Computed values

pristine NiO(100) surface, reaction Ni* + TiCl4(g) → [1 Ti in Ni's place, with 2 Cl adsorbed]* + NiCl2(g) at a top Ni atom (originally bonded to 5 O), 1.38 nm^2 surface supercell | r2SCAN+rVV10 (remark: not checked against measurements) | ΔE_rxn of the conversion: -0.79 eV
bare (010) surface of β-Ga₂O₃, reaction Ga* + NbF5(g) → [1 Nb in Ga's place, with 2 F adsorbed]* + GaF3(g) at a top Ga atom (originally bonded to 3 O), 1.37 nm^2 surface supercell | RPBE//r2SCAN+rVV10 (remark: not checked against measurements; the surface is metastable, as it has a lower form) | ΔE_rxn of the conversion: -1.67 eV